Calculated properties

Tl2FeF5 (Cmc2_1, no. 36) / DFT (PBE) / net spin moment: 0.00 μB per atom
MnIr (I4_1/amd, no. 141) / r2SCAN meta-GGA / net spin moment: 0.00 μB per atom